PBE0-D3(BJ)//ωB97X-D3(BJ) gives the gas-phase ion-pair formation e⁻ + ZrCpH3 → ZrCpH2⁺ + H⁻ + e⁻ (remark: not checked against measurements) a minimum energy thermochemically required for the reaction at 0 K of 8.62 eV.

CCSD(T)//ωB97X-D3(BJ) gives the gas-phase dissociative ionization e⁻ + Te(tBu)F → Te(tBu)⁺ + F + 2 e⁻ (remark: not checked against measurements) a minimum energy thermochemically required for the reaction at 0 K of 11.62 eV.

r2SCAN-D4//ωB97X-D3(BJ) gives the reaction SnCl₂(OH)(g) + e⁻ → SnCl₂⁺(g) + OH(g) + 2e⁻ (remark: not checked against measurements) a minimum energy thermochemically required for the reaction at 0 K of 11.76 eV.

ωB97M-V//ωB97X-D3(BJ) gives the gas-phase ion-pair formation e⁻ + WCp(CO)(NO) → WCp(CO)⁺ + NO⁻ + e⁻ (remark: not checked against measurements; far from the other functionals; a ground state's spin is unsure) a minimum energy thermochemically required for the reaction at 0 K of 9.97 eV.

CCSD(T)//ωB97X-D3(BJ) gives the electron-induced loss of a singly charged bromine cation from gas-phase GeFBr₃ leaving neutral GeFBr₂ and 2 free electrons (remark: not checked against measurements) a minimum energy thermochemically required for the reaction at 0 K of 14.88 eV.

r2SCAN-D4//ωB97X-D3(BJ) predicts that the gas-phase dissociative electron attachment e⁻ + nPrOH → CH2CH2OH⁻ + CH3 (parent molecule: 1-propanol) (remark: not checked against measurements) has a minimum energy thermochemically required for the reaction at 0 K of 2.96 eV.

B2GP-PLYP-D3(BJ)//ωB97X-D3(BJ) gives the gas-phase dissociative ionization e⁻ + NbF5 → NbF4⁺ + F + 2 e⁻ (remark: not checked against measurements) a minimum energy thermochemically required for the reaction at 0 K of 13.47 eV.

r2SCAN-D4//ωB97X-D3(BJ) gives the gas-phase ion-pair formation e⁻ + SnOI → SnI⁺ + O⁻ + e⁻ (remark: not checked against measurements) a minimum energy thermochemically required for the reaction at 0 K of 9.13 eV.

CCSD(T)//ωB97X-D3(BJ) predicts that the gas-phase ion-pair formation e⁻ + TeMeCl → TeCl⁻ + CH3⁺ + e⁻ (remark: not checked against measurements) has a minimum energy thermochemically required for the reaction at 0 K of 9.69 eV.

PBE0-D3(BJ)//ωB97X-D3(BJ) predicts that the electron-induced loss of a singly charged hydrogen cation from gas-phase H₂CS leaving neutral HCS and 2 free electrons (remark: not checked against measurements) has a minimum energy thermochemically required for the reaction at 0 K of 17.43 eV.

r2SCAN-D4//ωB97X-D3(BJ) predicts that the polar dissociation of an isolated PH₂F molecule to PH₂⁺ and F⁻ by electron impact (remark: not checked against measurements) has a minimum energy thermochemically required for the reaction at 0 K of 11.48 eV.

r2SCAN-D4//ωB97X-D3(BJ) predicts that ion-pair production in the gas phase (e + AlH₂(AsH₃) → AsH₃⁺ + AlH₂⁻ + e) (remark: not checked against measurements) has a minimum energy thermochemically required for the reaction at 0 K of 9.31 eV.

CCSD(T)//ωB97X-D3(BJ) gives dissociative electron attachment to gas-phase BH₂(AsH₃) yielding rearranged BH(AsH₃)⁻ and H (remark: not checked against measurements; the neutral has a lower form) a minimum energy thermochemically required for the reaction at 0 K of 0.48 eV.

ωB97M-V//ωB97X-D3(BJ) gives gas-phase dissociative attachment (e + Pt(PF₃)₄ → PF₃⁻ + Pt(PF₃)₃) (remark: not checked against measurements) a minimum energy thermochemically required for the reaction at 0 K of 1.62 eV.

ωB97M-V//ωB97X-D3(BJ) predicts that the gas-phase dissociative ionization e⁻ + W(C2Me2)(CO)4 → W(CO)4⁺ + MeC≡CMe + 2 e⁻ (C2Me2: 2-butyne) (remark: not checked against measurements; far from the other functionals) has a minimum energy thermochemically required for the reaction at 0 K of 10.38 eV.

CCSD(T)//ωB97X-D3(BJ) predicts that the gas-phase dissociative electron attachment e⁻ + AsH2(iPr) → AsH2⁻ + iPr (remark: not checked against measurements) has a minimum energy thermochemically required for the reaction at 0 K of 1.24 eV.

r2SCAN-D4//ωB97X-D3(BJ) predicts that the gas-phase dissociative electron attachment e⁻ + ZnEt2(NCMe) → ZnEt(NCMe) + C2H5⁻ (NCMe: acetonitrile) (remark: not checked against measurements) has a minimum energy thermochemically required for the reaction at 0 K of 2.93 eV.

ωB97M-V//ωB97X-D3(BJ) predicts that the gas-phase dissociative ionization e⁻ + RhCp(CO)(N2) → RhCp(N2)⁺ + CO + 2 e⁻ (remark: not checked against measurements; far from the other functionals) has a minimum energy thermochemically required for the reaction at 0 K of 8.41 eV.

PBE0-D3(BJ)//ωB97X-D3(BJ) predicts that the gas-phase dissociative electron attachment e⁻ + Ta(NMe2)5 → Ta(NMe2)4 + NMe2⁻ (remark: not checked against measurements) has a minimum energy thermochemically required for the reaction at 0 K of 2.32 eV.

B2GP-PLYP-D3(BJ)//ωB97X-D3(BJ) predicts that the gas-phase dissociative ionization e⁻ + BMe2 → BMe + CH3⁺ + 2 e⁻ (remark: not checked against measurements) has a minimum energy thermochemically required for the reaction at 0 K of 13.00 eV.

CCSD(T)//ωB97X-D3(BJ) gives the gas-phase dissociative electron attachment e⁻ + MeOH → OCH3 + H⁻ (parent molecule: methanol) (remark: not checked against measurements) a minimum energy thermochemically required for the reaction at 0 K of 3.72 eV.

r2SCAN-D4//ωB97X-D3(BJ) predicts that the gas-phase ion-pair formation e⁻ + Si(NMe2)2(NEtMe) → Si(NMe2)2⁺ + NEtMe⁻ + e⁻ (remark: not checked against measurements) has a minimum energy thermochemically required for the reaction at 0 K of 8.73 eV.

PBE0-D3(BJ)//ωB97X-D3(BJ) predicts that the electron-induced loss of a singly charged fluorine cation from gas-phase MoHF₅ leaving neutral MoHF₄ and 2 free electrons (remark: not checked against measurements) has a minimum energy thermochemically required for the reaction at 0 K of 20.77 eV.

PBE0-D3(BJ)//ωB97X-D3(BJ) predicts that the gas-phase dissociative ionization e⁻ + HCOOMe → CH2OCHO + H⁺ + 2 e⁻ (parent molecule: methyl formate) has a minimum energy thermochemically required for the reaction at 0 K of 17.68 eV.